SrZn₂In (No. 160)
functional: BEEF-vdW
density of states within about 0.4 eV of the Fermi level: 0.490 states/eV per atom

Rb₂ZrBr₆, slab model of the (111) surface, approximately 12 Å thick, indexed in the unit cell of the ordered structure
functional: PBEsol+SOC
electron affinity: 3.56 eV

(101̄0) TaNiGa surface (No. 189), thickness t = 5.4 Å
functional: DFT (r2SCAN)
mean distance to the nearest neighbour: 2.413 Å
distance between the film's outermost nuclei: 3.978 Å
shortest distance between two atoms: 2.368 Å

Hf₂ZnIn, slab model of the (110) surface, ≈8 Å thick, In → Ga substitution at the outermost In sites
functional: hybrid DFT (HSE06)
density of states within about 0.2 eV of the Fermi level: 0.717 states/eV per atom

(100) AgGaS₂ surface (No. 31), thickness t = 7.8 Å
functional: MGGAC
electron affinity: 3.91 eV

SiSe (No. 36), isolated sheet, thickness of 2 layers
functional: DFT (LDA)
electron effective mass: 0.41 m_e

CeNi₂P₂ (No. 139), neutral antisite nickel on the phosphorus sublattice, simulation box of 25 atoms
functional: hybrid DFT (HSE06)
remark: doubtful: the average over energy may be far from the value at the Fermi level itself, and can even change the other way
density of states within about 0.4 eV of the Fermi level: 0.402 states/eV per atom

Hg₃CdSeSTe₂ (No. 6)
functional: DFT (r2SCAN)
formation energy: -0.30 eV/atom

MgFeAlO₄ (No. 74)
functional: DFT (r2SCAN)
calculated widest gap near the Fermi level: 2.244 eV
calculated gap between filled and empty levels: 2.244 eV

(100) PuOBr surface (No. 129), thickness t = 8.1 Å
functional: DFT (r2SCAN)
remark: doubtful: it includes the strain energy of another functional's geometry
surface energy: 0.71 J/m2

Pb₂Sn₂SeTe₃ (No. 1), neutral tellurium vacancy (site 2 of 3), simulation box of 32 atoms
functional: DFT-PBEsol
mean outward shift of the defect site's first shell of neighbours: -0.099 Å
largest shift of a host atom: 0.249 Å

Sr₆RhGa₂ (No. 157), indium substitutional on gallium, 1-in-6 replacement
functional: hybrid DFT (HSE06)
density of states within about 0.4 eV of the Fermi level: 0.543 states/eV per atom